{"compound": "W2MoO9", "space_group": "Cmmm", "system": "-4.5% equibiaxial strain in (001)", "method": "DFT (PBEsol)", "energy relative to the unstrained cell [meV/atom]": 96.56, "mean in-plane stress, positive in tension [GPa]": -24.30}
{"compound": "HfO2", "space_group": "P42/nmc", "system": "-1.6% uniaxial strain along [100]", "method": "MACE-MPA-0 (machine-learned potential)", "energy relative to the unstrained cell [meV/atom]": 1.730, "uniaxial stress, positive in tension [GPa]": -3.127}
{"compound": "Li2HfO3", "space_group": "C2/m", "system": "+3% biaxial strain in the (001) plane", "method": "DFT-LDA", "energy relative to the unstrained cell [meV/atom]": 18.49, "mean in-plane stress, positive in tension [GPa]": 9.531}
{"compound": "CdZnSSe", "space_group": "P3m1", "system": "-1% biaxial strain in the (0001) plane", "method": "Stillinger-Weber (force field)", "energy relative to the unstrained cell [meV/atom]": 2.005, "mean in-plane stress, positive in tension [GPa]": -1.362}